Simulation summary

Task: estimate the PBE0-D3(BJ)//ωB97X-D3(BJ) result for the gas-phase dissociative electron attachment e⁻ + Mn(MeCp)(CO)3 → Mn(CO)3⁻ + MeCp (remark: not checked against measurements; the double hybrid and the other functionals disagree; a ground state's spin is unsure).
Answer: thermochemical threshold energy at 0 K 3.05 eV